Calculated properties

DFT (PBEsol) gives rhombohedral ScTiFeRe3 in R3m a mean density of states in a window of roughly ±0.4 eV centred on EF of 0.872 states/eV per atom, a spin polarisation near the Fermi level of 3.84 %, a maximum phonon frequency at Γ (simulation cell) of 321.5 cm-1, a maximum spin magnetic moment on a single atom of 1.960 μB and an excess enthalpy over a mechanical mixture of F-43m ScTiFe4 and F-43m ScTiRe4 of 1.310 meV/atom.

DFT (PBEsol) gives orthorhombic Mn2FeSi3 in Cmmm a mean density of states in a window of roughly ±0.4 eV centred on EF of 0.643 states/eV per atom, a spin polarisation near the Fermi level of -1.28 %, a maximum phonon frequency at Γ (simulation cell) of 478.4 cm-1 and a maximum spin magnetic moment on a single atom of 1.662 μB.